{"formula": "monoclinic hafnium oxide", "case": "Au on the Hf site (AuHf), M_tot = 0 μ_B at q = +1, M_tot = 1 μ_B at q = 0, metastable state at q = 0", "xc": "HSE06 + one-dimensional multiphonon theory", "remark": "one charge is never the lowest (negative U); the host also self-traps holes; such values missed their lab check badly, and real capture can be far faster", "σp (direct multiphonon, 300 K, q = 0) [cm²]": 1.9e-17, "σp (direct multiphonon, 150 K, q = 0) [cm²]": 2.1e-17, "σp (direct multiphonon, 450 K, q = 0) [cm²]": 1.9e-17, "nonradiative hole capture coefficient at 300 K, direct multiphonon emission, for a centre initially in charge state 0 [cm³/s]": 1.3e-10, "thermal activation energy of σp near 300 K, hole capture by the defect in charge state 0 [eV]": 0.00}
{"formula": "4H-silicon carbide", "case": "Tc on the Si site (TcSi), at a cubic (k) Si lattice site, total spin moment 2 μB in the +1 charge state and 1 μB in the 0 charge state", "xc": "HSE06 + one-dimensional multiphonon theory", "remark": "from an extrapolated curve; other routes probably dominate; depends on where the coupling is taken; such values missed their lab check badly, and real capture can be far faster", "direct MPE electron capture cross section at 300 K (initial charge +1) [cm²]": 2.3e-21, "direct MPE electron capture cross section at 150 K (initial charge +1) [cm²]": 2.4e-21, "direct MPE electron capture cross section at 450 K (initial charge +1) [cm²]": 4.1e-21, "direct multiphonon electron capture coefficient at 300 K for the defect in charge state +1 [cm³/s]": 4.5e-14, "Eσ for electron capture near 300 K, initial charge state q = +1 [eV]": 0.02}